Ca2LaZn (I4/mmm, tetragonal); r²SCAN+rVV10; formation energy -0.15 eV/atom
La2CoO4 (P4_2/ncm, tetragonal); r2SCAN meta-GGA; largest atomic moment 2.38 μB; magnetisation 0.00 T; lead of parallel spins over the best other order -101 meV per magnetic atom [lab value: La2CoO4 (phase not stated): ordered moment = 2.9 μB (single crystal, for Co, same in both magnetic phases, not corrected for zero-point reduction, neutron diffraction)]
Ti8O13 (R-3, rhombohedral); r²SCAN+U+rVV10; largest atomic moment 0.62 μB; magnetisation 0.00 T; lead of parallel spins over the best other order -8 meV per magnetic atom
Y3Te2Se2(101) slab (C2/m, monoclinic); r²SCAN+rVV10; work function 3.48 eV
AgCd2AlS4 (I-42m, tetragonal); r2SCAN meta-GGA; lattice thermal conductivity along a at 300 K by the Boltzmann equation in r2SCAN 2.29 W/(m K); lattice thermal conductivity along b at 300 K by the Boltzmann equation in r2SCAN 2.29 W/(m K); lattice thermal conductivity along c at 300 K by the Boltzmann equation in r2SCAN 2.11 W/(m K); free path beyond which half of the heat is carried at 300 K by the Boltzmann equation in r2SCAN 82.7 nm; mean lattice thermal conductivity with one isotope of each element at 300 K by the Boltzmann equation in r2SCAN 2.24 W/(m K); share of the heat-carrying phonons' scattering that is by four-phonon collisions at 300 K by the Boltzmann equation in r2SCAN 28.1 %
Ti6N5 (C2/m, monoclinic); r²SCAN+DMFT at 600 K with no U on the anions, paramagnetic, from the conductivity under 0.5 eV; plasma energy of the conductivity under 0.5 eV by DMFT 4.28 eV
Sr4CdTl3 (I4/mmm), (101) surface; r²SCAN+rVV10; surface energy 0.73 J/m2
BaMg4Si3 (P4/mmm, tetragonal); r2SCAN meta-GGA; formation energy -0.34 eV/atom